First-principles data

* Ti2PdCu (Pm, No. 6): DFT-PBEsol ⟨d⟩ from the Cu site to its 12 NNs 2.727 Å